Computed values

amorphous In-Zn oxide (In:Zn = 1:3), O atom (bonded to 1 In and 3 Zn; 3.37 Å from the defect) at an O vacancy (charge +2; the missing O was bonded to 1 In and 2 Zn; nearest metals Zn at 2.2 Å, In at 2.2 Å, Zn at 2.2 Å, Zn at 2.5 Å and Zn at 2.8 Å) / HSE06 on r2SCAN geometries (remark: such values missed their lab check; a learned potential made the glass) / C_Q (e²qQ/h) of ¹⁷O -1.81 MHz
Mo/Mg(0001) (single adatom, B step, triangular microfacet) / transition-state theory on RPBE with r2SCAN+rVV10's prefactor (remark: the same calculation in r2SCAN+rVV10 missed its lab check on barriers; the adatom is metastable, as it's lower once it enters or rearranges the surface; functionals disagree on its spin; the prefactor is assumed, and may be tenfold off; only a scale, as the barrier is under 3 kT) / frequency per pathway of exchange descent at the step edge at 25 °C 6.7e+11 s⁻¹ / frequency per pathway of exchange descent at the step edge at 100 °C 7.3e+11 s⁻¹ / frequency per pathway of exchange descent at the step edge at 250 °C 7.9e+11 s⁻¹ / frequency per pathway of exchange descent at the step edge at 400 °C 8.3e+11 s⁻¹
reaction HfH(NH2)CpCl* → Hf(NH2)CpCl* + H* on Hf/N-terminated HfN(100) / harmonic transition-state theory on r2SCAN+rVV10//rev-vdW-DF2 (remark: the same calculation in rev-vdW-DF2 missed its lab check on barriers) / log10 of the forward rate coefficient in s⁻¹ at 200 °C 3.4 / log10 of the forward rate coefficient in s⁻¹ at 300 °C 5.2 / log10 of the forward rate coefficient in s⁻¹ at 400 °C 6.4 / log10 of the reverse reaction rate per site in s⁻¹ at unit coverages and 300 °C 10.3
amorphous InGaZnO4 of low density (5.53 g/cm³), Ga atom (bonded to 4 O; 3.04 Å from the defect) at an O vacancy with one H 3.2 Å away (charge -1; as H on metal; the missing O was bonded to 3 In and 1 Ga; the metals nearest to the vacant site are Zn at 1.4 Å, In at 1.8 Å, In at 2.3 Å, Ga at 3.0 Å and Ga at 3.5 Å) / r2SCAN (remark: not checked against measurements; a learned potential made the glass; metals trap two of the electrons, and in HSE06 such forms are almost never as stable as charge +1; includes a lasting rearrangement of the glass; without the cell's charged background, about 0.2 eV higher per unit of positive charge; with the core hole its sign may differ) / initial-state contribution to the Ga 1s binding energy shift from the average over Ga atoms in the defect-free film 0.60 eV / ΔEB(Ga 1s, initial state) with respect to the same site in the defect-free cell 0.06 eV
gaseous SnH(OH)2, name: hydridodihydroxotin / G0W0@ωB97X-D3(BJ)//ωB97X-D3(BJ) (remark: not checked against measurements) / vertical ionization energy from occupied level 7 (counted from the HOMO, degenerate levels as one) 12.4 eV / vertical ionization energy from occupied level 8 (counted from the HOMO, degenerate levels as one) 12.9 eV / vertical ionization energy from occupied level 9 (counted from the HOMO, degenerate levels as one) 14.1 eV / vertical ionization energy from occupied level 10 (counted from the HOMO, degenerate levels as one) 14.6 eV / vertical ionization energy from occupied level 11 (counted from the HOMO, degenerate levels as one) 16.3 eV / vertical ionization energy from occupied level 12 (counted from the HOMO, degenerate levels as one) 17.5 eV
amorphous Ga-Zn oxide (Ga:Zn = 2:1), O atom (neighbours Ga at 1.84 Å (which has 4 O), Ga at 1.85 Å (5 O), Zn at 2.09 Å (4 O)), defect-free, quenched sample 4 / r2SCAN (remark: not checked against measurements; a learned potential made the glass) / initial-state contribution to the O 1s binding energy shift from the average over O atoms in the defect-free film -0.27 eV
OSn(001) (P4/nmm), litharge structure, 19.1 Å slab, relaxed in the 1×1 cell, cut between atomic planes 2.48 Å apart, with Sn outermost on both sides / r2SCAN+rVV10 (remark: may be a surface state) / energy to raise an electron from the highest filled state to the vacuum level 4.33 eV
N2OSi2, Si primary knock-on atom (PKA), sinoite structure, axes c < b < a, bonded to 3 N and 1 O, 200-atom cell at 0 K, kicked along [-0.32 1 -0.84], 36° from pointing at a bonded neighbour, on a line that passes 1.0 Å from the O atom 3.6 Å ahead, one trajectory after a recoil of 61.6 eV / r2SCAN molecular dynamics / PKA displacement magnitude Δr(t = 3.29 fs) 0.66 Å / PKA displacement magnitude Δr(t = 4.99 fs) 0.96 Å / PKA displacement magnitude Δr(t = 7.5 fs) 1.37 Å / PKA displacement magnitude Δr(t = 10.95 fs) 1.89 Å / PKA displacement magnitude Δr(t = 16.13 fs) 2.62 Å / PKA displacement magnitude Δr(t = 25.22 fs) 3.48 Å
interstitial S in the W(100) subsurface, 1.2 S atoms/nm², most stable site 2.15 to 4.3 Å deep / rev-vdW-DF2 (remark: a host atom moved far off its site) / perpendicular height of sulfur measured from the outermost atoms of the clean surface -2.27 Å / d_min(S–W) 2.26 Å / atoms-in-molecules (AIM) charge of sulfur -1.07 e
bixbyite In2O3, defect pair of the F interstitial and a Ga-for-In substitution (F_i–Ga_In), charge 0, spin 1/2, on the In site with 6 O at a mean 2.18 Å, about C1 symmetry, nucleus: In with 6 O at 2.12 to 2.32 Å, 2.32 Å from the atom with the most spin / DD-PBE0 on HSE06 geometries (remark: the isotropic part lacks core polarization) / isotropic hyperfine coupling constant a_iso for ¹¹⁵In -49.5 MHz / anisotropic ¹¹⁵In hyperfine interaction constant b (A∥ = a + 2b) -1.92 MHz
ferroelectric orthorhombic HfO2, La-for-Hf substitution (La_Hf), charge 0, spin 1/2, about C1 symmetry, nucleus: Hf with 7 O at 2.04 to 2.25 Å, 3.13 Å from the atom with the most spin / HSE06 (remark: a lower, rearranged state exists; the electron may be partly the host's own; the isotropic part lacks core polarization) / ¹⁷⁷Hf HFC principal value Aii (lowest in magnitude) -6.37 MHz / ¹⁷⁷Hf HFC principal value Aii (second largest in magnitude) -6.52 MHz / ¹⁷⁷Hf principal hyperfine coupling constant (largest in magnitude) -7.33 MHz
Cu replacing Ga near the interface of an amorphous Al2O3 layer on amorphous InGa3Zn2O8, 0.4 Å into the amorphous InGa3Zn2O8 from interface 1, at a site bonded to 4 O / HSE06 (remark: one site in one model; a metastable level; includes a wider rearrangement of the stack; not converged with the cell's size; its depth differs with its charge; includes rebonding) / vertical trap level ET − EV(a-InGa3Zn2O8) for charge +2 → +1 3.53 eV / energy gained by relaxing the defect in charge state +1 from the geometry of charge state +2 1.82 eV / configuration-coordinate difference ΔQ between the +2 and +1 charge states 22.5 amu^½ Å
cubic AsB (F-43m), Ta interstitial (Ta_i), in the lowest form on its migration path / r2SCAN (remark: a rival form or path lies close; not checked against measurements) / minimum principal component of the elastic dipole tensor for q = 0 (positive = expansive) 12.9 eV / P2 (q = 0), elastic dipole tensor eigenvalue with P1 ≤ P2 ≤ P3 (positive for expansion) 12.9 eV / largest principal value of the elastic dipole tensor in charge state 0 (positive for lattice expansion) 36.3 eV
V_O near the a-Y2O3/a-SiO2 interface, 3.7 Å into the amorphous Y2O3 from interface 1, at a site bonded to 3 Y / TASK (remark: one site in one model; the same calculation in HSE06 missed its lab check) / trap energy ET − EV for the +1/0 transition, with respect to the a-Y2O3 valence band 3.88 eV
fluorine-terminated m-ZrO2(-111) with a F surface density of 18.0 nm⁻², ligand transfer F* + SOCl2 → Cl* + SOFCl, which hands Cl to a top Zr atom (originally bonded to 5 F and 3 O), 1.33 nm² cell / r2SCAN+rVV10 (remark: this method missed its lab check on barriers; a lower path may exist; the barrier may be largely the molecule's release from another site; the products lie above the transition state; the saddle covers only part of the step; the saddle may be that of another motion; the starting site has a lower form; the surface is metastable, as it has a lower form) / Ea from the adsorbed state 0.85 eV / transition state energy with respect to the separated reactants 0.13 eV
MoF6 on the (321) surface of molybdenum precovered with 7.2 CO species per nm², 1.11 nm² cell / optB88-vdW//rev-vdW-DF2 (remark: a rough estimate, and no saddle; the path's top lies elsewhere) / adlayer penetration energy, referenced to the gas-phase molecule 0.09 eV